Formula; Method; Remark; Activation energy from the adsorbed reactant [eV]
carbon-depositing step CC(C)CHCHCC* → CCHCHC(C)C* + C* on the (10-15) face of ruthenium; r2SCAN+rVV10//rev-vdW-DF2; the same calculation in rev-vdW-DF2 missed its lab check; 1.85